DFT (r2SCAN) predicts that AgAuLa2Mg4 (Amm2) (+3.6% biaxial strain in the (010) plane, other dimensions held) has a DOS within ~0.4 eV of E_F of 0.658 states/eV per atom, a total energy per atom referenced to zero strain of 19.86 meV per atom and an average in-plane stress (tensile positive) of 3.279 GPa.
DFT (LDA) predicts that Co3Pu (R-3m) (remark: doubtful) has a DOS within ~0.4 eV of E_F of 2.076 states/eV per atom, a degree of spin polarisation around E_F of 67.12 % and a largest single-site spin moment (m_max) of 4.430 Bohr magnetons.
DFT (r2SCAN) predicts that Pd3Te8 (R-3) (+2.4% uniaxial strain along [0001]) has a DOS within ~0.4 eV of E_F of 0.514 states/eV per atom, a total energy per atom referenced to zero strain of 3.678 meV per atom and an applied uniaxial stress (σ > 0 for tension) of 1.836 GPa.
DFT (r2SCAN) gives VPt2S2Se4 (P-3m1) (no spin) a DOS within ~0.4 eV of E_F of 0.552 states/eV per atom.
vdW-DF3-opt2 gives CoNi3Ti4 (Cm) (Cm order with 50% unlike pairs) a DOS within ~0.4 eV of E_F of 0.860 states/eV per atom.
DFT (r2SCAN) predicts that Sc4CSeS2 (P-1) (+1.2% biaxial strain in the (001) plane) has a DOS within ~0.4 eV of E_F of 0.331 states/eV per atom, a total energy per atom referenced to zero strain of 3.358 meV per atom and an average in-plane stress (tensile positive) of 2.553 GPa.
DFT-PBEsol gives Ba3O6RuSb2 (P-3m1) a DOS within ~0.4 eV of E_F of 0.412 states/eV per atom.
DFT (r2SCAN) predicts that Pt4PdCo7 (P-1) has a DOS within ~0.4 eV of E_F of 0.905 states/eV per atom, a degree of spin polarisation around E_F of -69.51 % and a largest single-site spin moment (m_max) of 2.030 Bohr magnetons.
hybrid DFT (HSE06) gives Ni5Co2Ag4 (Cm) a DOS within ~0.4 eV of E_F of 0.266 states/eV per atom, a degree of spin polarisation around E_F of -19.07 % and a largest single-site spin moment (m_max) of 2.091 Bohr magnetons.
DFT (r2SCAN) gives Mo2CAs (Pmm2) a DOS within ~0.4 eV of E_F of 0.442 states/eV per atom.
DFT (r2SCAN) gives Au2FeIn (Pmmm) (+1.5% uniaxial strain along [100]) a DOS within ~0.4 eV of E_F of 0.514 states/eV per atom, a largest single-site spin moment (m_max) of 3.092 Bohr magnetons, a total energy per atom referenced to zero strain of 0.488 meV per atom and an applied uniaxial stress (σ > 0 for tension) of 0.852 GPa.
AM05 gives C2Hf3Sb (P6_3/mmc) (-0.75% biaxial strain in the (0001) plane) a DOS within ~0.4 eV of E_F of 0.320 states/eV per atom.
DFT-PBEsol gives Ag2CoY8 (C2/m) (+1.5% uniaxial strain along [001]) a DOS within ~0.4 eV of E_F of 0.981 states/eV per atom, a total energy per atom referenced to zero strain of 1.030 meV per atom and an applied uniaxial stress (σ > 0 for tension) of 0.859 GPa.
PBEsol+SOC gives Ag2As2CuFeO8 (P-4) a DOS within ~0.4 eV of E_F of 0.329 states/eV per atom, a largest single-site spin moment (m_max) of 3.661 Bohr magnetons and a largest magnitude of the atomic orbital moment μ_L of 0.016 Bohr magnetons.
DFT (r2SCAN) predicts that AgCu2La8 (C2/m) (on the lattice of La8Au2Ag) has a DOS within ~0.4 eV of E_F of 1.053 states/eV per atom.
hybrid DFT (HSE06) predicts that PdAuAl2 (C2/m) has a DOS within ~0.4 eV of E_F of 0.279 states/eV per atom.
DFT-PBEsol gives C2HfV2 (C2/m) (Immm order) a DOS within ~0.4 eV of E_F of 0.385 states/eV per atom.
DFT-PBEsol predicts that CoHfScZn (P4mm) (spins alternating (100) planes) has a DOS within ~0.4 eV of E_F of 0.779 states/eV per atom and a ΔE vs. the FM-initialized calculation of 3.72 meV per Co atom.
r²SCAN+rVV10 gives Ta2Sn3S6Se4 (P3m1) (at 0.5 GPa) a DOS within ~0.4 eV of E_F of 0.264 states/eV per atom.
DFT-PBEsol predicts that As3In4S4SbSn4 (R3m) has a DOS within ~0.4 eV of E_F of 0.132 states/eV per atom.
DFT (LDA) predicts that Al3Co2Fe (P4/mmm) has a DOS within ~0.4 eV of E_F of 0.677 states/eV per atom and a largest single-site spin moment (m_max) of 0.000 Bohr magnetons.
DFT (r2SCAN) gives BaPb3 (R-3m) (+1.6% biaxial strain in the (0001) plane, other dimensions held) a DOS within ~0.4 eV of E_F of 0.484 states/eV per atom, a total energy per atom referenced to zero strain of 3.349 meV per atom and an average in-plane stress (tensile positive) of 1.092 GPa.
DFT-PBEsol gives Ba3O8Rh2Sr (P-3m1) a DOS within ~0.4 eV of E_F of 0.413 states/eV per atom, a degree of spin polarisation around E_F of 11.67 % and a largest single-site spin moment (m_max) of 0.379 Bohr magnetons.
DFT-PBEsol gives CoNi6Si7 (P4/mmm) (-1% biaxial strain in the (100) plane) a DOS within ~0.4 eV of E_F of 0.375 states/eV per atom, a total energy per atom referenced to zero strain of 0.910 meV per atom and an average in-plane stress (tensile positive) of -0.826 GPa.
DFT-PBEsol gives Mg2Ge (Pnma) a DOS within ~0.4 eV of E_F of 0.219 states/eV per atom and a ΔE (vs. Fm-3m phase) of 42.33 meV per atom.
DFT (LDA) predicts that FeTa (Pm-3m) (spins tetrahedral) has a DOS within ~0.4 eV of E_F of 1.179 states/eV per atom and a largest single-site spin moment (m_max) of 0.775 Bohr magnetons.
DFT (r2SCAN) predicts that Au2SnSrZn (F222) (I-4m2 order) has a DOS within ~0.4 eV of E_F of 0.433 states/eV per atom.
DFT (r2SCAN) gives Ni12AlP3 (P4/mmm) (at 12 GPa) a DOS within ~0.4 eV of E_F of 0.681 states/eV per atom.
GFN1-xTB (tight binding) predicts that Mo2Se8SnZr (P2/m) (remark: doubtful: it relaxed to a cell whose proportions differ from the given one's by over 8%) has a DOS within ~0.4 eV of E_F of 0.554 states/eV per atom, a modulus of rigidity (Hill average) of 11.35 GPa, a VRH-averaged elastic modulus E of 31.35 GPa and a Poisson's ratio (Voigt–Reuss–Hill average) of 0.381.
OFR2 gives Cu9In4 (P-43m) (at 2.5 GPa) a DOS within ~0.4 eV of E_F of 0.188 states/eV per atom.
DFT (r2SCAN) gives Ni9AuSn2 (P4/mmm) (on the lattice of Ni9InSn2) a DOS within ~0.4 eV of E_F of 0.938 states/eV per atom, a degree of spin polarisation around E_F of -45.67 % and a largest single-site spin moment (m_max) of 0.649 Bohr magnetons.
AM05 gives Co3Fe3Ni5Pd (Pmm2) (at 16 GPa) a DOS within ~0.4 eV of E_F of 0.869 states/eV per atom, a degree of spin polarisation around E_F of -38.42 % and a largest single-site spin moment (m_max) of 2.678 Bohr magnetons.